Simulation summary

LiCd₂InSe₄ (I4̄2m) was studied in PET-OMAD-S+D3(BJ) (machine-learned potential) (remark: without LO-TO splitting), where its highest-frequency Γ mode without LO–TO splitting equals 372 cm^-1.

Within MACE-MPA-0 (machine-learned potential), La₂ScLuO₆ (Pm) (remark: without LO-TO splitting) is found to have a highest-frequency Γ mode without LO–TO splitting of 569 cm^-1.

Y₂RuNiGe₄ (Amm2) was studied in SevenNet-0 (machine-learned potential) (remark: without LO-TO splitting), where its highest-frequency Γ mode without LO–TO splitting equals 288 cm^-1.

Cd₃Be₅Te₈ (R3m) was studied in PET-MAD-S 1.6 (machine-learned potential) (remark: without LO-TO splitting), where its highest-frequency Γ mode without LO–TO splitting equals 483 cm^-1.

Cu₃In₂Sn₃ (R3̄m) was studied in HSE06 (remark: doubtful: it relaxed to a cell whose proportions differ from the given one's by over 8%; without LO-TO splitting), where its highest-frequency Γ mode without LO–TO splitting equals 218 cm^-1.

Within EAM (force field), W₁₆AgAu (C2/m) (remark: without LO-TO splitting) is found to have a highest-frequency Γ mode without LO–TO splitting of 229 cm^-1.

Within PBEsol, PdAu₆In (I4/mmm) (remark: without LO-TO splitting) is found to have a highest-frequency Γ mode without LO–TO splitting of 158 cm^-1.

ScHfAs (P4/nmm) was studied in PET-OMAD-S (machine-learned potential) (remark: without LO-TO splitting), where its highest-frequency Γ mode without LO–TO splitting equals 234 cm^-1.

dhcp aluminum (+2.25% biaxial strain in (0001), no Poisson relaxation) was studied in LDA (remark: without LO-TO splitting), where its highest-frequency Γ mode without LO–TO splitting equals 305 cm^-1.

CaBiTe₂Br (C2/m) was studied in MACE-MPA-0 (machine-learned potential) (remark: without LO-TO splitting), where its highest-frequency Γ mode without LO–TO splitting equals 208 cm^-1.

Ti₂Ni₄CdGa (P4/mmm) was studied in r2SCAN (remark: without LO-TO splitting), where its highest-frequency Γ mode without LO–TO splitting equals 282 cm^-1.

Within SevenNet-0 (machine-learned potential), RuAu₂O₂F₄ (C2/m) (remark: without LO-TO splitting) is found to have a highest-frequency Γ mode without LO–TO splitting of 848 cm^-1.